{"compound": "HfZrIr6Ge8", "space_group": "Cm", "method": "DFT (r2SCAN)", "average distance between Zr and its 10 nearest neighbours [Å]": 2.828, "average distance between Hf and its 10 nearest neighbours [Å]": 2.811}